Computed values

DFT-PBEsol predicts that the band of the symmetric C-H stretch of CH3 bonded to C (one mode per cell) at the reacting site after the step O-MoCl4* + BEt3 → O-MoEtCl3* + BEt2Cl (earlier: MoCl5 binds at O-H and loses Cl as HCl) on alpha-cristobalite SiO2 (101) surface carrying 4.9 × 10¹⁴ single silanols/cm² (cell covering 1.6 square nanometres) (remark: the product may have lower forms) has a mean length of the stretching bonds of 1.108 Å. DFT-HSE06 predicts that N on Te's site in Mg3CdTe4 (P-43m) (an ordered alloy, with the pure elements as reservoirs) (remark: a lower state may be missing; not checked against measurements) has a formation energy with Fermi level in mid gap of 2.33 eV, a most stable charge with Fermi level in mid gap of -1 e, a formation energy with Fermi level at valence band top (charge +1) of 3.11 eV, a formation energy with Fermi level at valence band top (charge 0) of 3.35 eV and a formation energy with Fermi level at valence band top (charge -1) of 3.71 eV.